compound & case & theory & remark & result \\
\hline
NH$_2$/NH-terminated amorphous Si$_3$N$_4$ (4.3 NH$_2$/nm², 4.3 NH/nm²) & tetrakis(dimethylamido)molybdenum adsorbed on a full inhibitor layer of acetylacetone (enol) (bound by Hacac + NH2* → C5H7O2* + NH3; 3.4 per nm²), less one molecule per cell,, 1.16 nm² surface unit cell & r²SCAN+rVV10 & one patch of a glass that a learned potential made; the slab has a lower form & nearest-neighbour distance from the molecule's Mo to inhibitor O 2.05 Å; Δz of the precursor's Mo from the undisturbed layer's top heavy atom, positive above it 2.5 Å; Bader net charge of the adsorbate 0.38 e \\
Mg-Ta co-doped wurtzite AlN with 33.3% Mg and 16.7% Ta on the cation sites & zero stress, single Al$_{24}$Mg$_{16}$Ta$_8$N$_{48}$ SQS, monodomain state & GGA-PBEsol & not checked against measurements; functionals disagree widely & e$_{33}$ 3.41 C/m² \\
a stack of Al2SiO5 on GaN(0001) & interface 2, the N face, (000-1), of GaN against Al2SiO5 & TASK & one small model of the interface; the same calculation in HSE06 missed its lab check & valence band offset, E$_{VBM}$(GaN) − E$_{VBM}$(a-Al$_2$SiO$_5$) 0.77 eV; conduction band offset, E$_C$(a-Al$_2$SiO$_5$) − E$_C$(GaN) 2.64 eV \\
the gas-phase dissociative ionization e⁻ + TaCl5(NH3) → TaCl4(NH3) + Cl⁺ + 2 e⁻ & - & PBE0-D3(BJ)//ωB97X-D3(BJ) & not checked against measurements & 0 K thermochemical threshold energy 16.74 eV \\